Computed values

## Ga1 La1 Li2 S4 (I-42m)
HSE06 results
ΔEf: -1.59 eV atom⁻¹

## Ag1 Cu1 I2 (P3m1)
r²SCAN+D4 results
ΔEf: -0.17 eV atom⁻¹